First-principles data

* F-covered Nb(110) at a coverage of 1.1 F atoms/nm², starting from the clean surface, 0.92 nm^2 surface supercell: r2SCAN+rVV10 (remark: from a provisional projection) ⟨ICOHP⟩ of F–Nb bonds, added F bound to 3 Nb -2.16 eV, average covalent bond order ICOBI between F and Nb for newly added F bonded to 3 Nb 0.23